crystal & system & method & longest intra-adsorbate C-N bond length [Å] \\
\hline
Al(N(CH3)2)(iPr-amd) adsorbed on Al-terminated Ni2Al3(10-11) & iPr-amd: N,N'-diisopropylacetamidinate & rev-vdW-DF2 & 1.57 \\